Formula	Space group	System	Functional	Remark	Result
Ba$_2$Cu$_2$S$_3$	No. 12	-	r²SCAN + spin-orbit coupling	The undoped crystal's own electrons and holes change the coefficient by 10 μV/K or more up to 10¹⁸ per cm³ at 600 K and up to 10¹⁹ at 900 K, and the second set's often at heavier doping and lower temperature too. Those values, of which some even have their sign reversed, hang on the gap, and on giving electrons and holes the same relaxation time. r2SCAN usually makes a gap too narrow. HSE06 gives these bands a gap of 1.49 eV	S (undoped, 600 K) -348 μV/K; S (undoped, 900 K) -251 μV/K
Zn(N3)2	C2	electrons	HSE06 + spin-orbit coupling	-	900 K Seebeck coefficient when doped to 1e+18 carriers per cubic centimeter -717 μV/K; 900 K Seebeck coefficient when doped to 1e+19 carriers per cubic centimeter -519 μV/K; 900 K Seebeck coefficient when doped to 1e+20 carriers per cubic centimeter -320 μV/K; 900 K Seebeck coefficient when doped to 1e+21 carriers per cubic centimeter -125 μV/K
In$_5$GaF$_8$	No. 82	electrons	HSE06 + spin-orbit coupling	-	maximum S²σ/τ at 300 K 11 ×10¹⁰ W/(m K² s); maximum S²σ/τ at 600 K 25 ×10¹⁰ W/(m K² s); maximum S²σ/τ at 900 K 30 ×10¹⁰ W/(m K² s)
TmAgS$_2$	No. 109	-	r2SCAN	without LO-TO splitting	highest-frequency Γ mode without LO–TO splitting 296 1/cm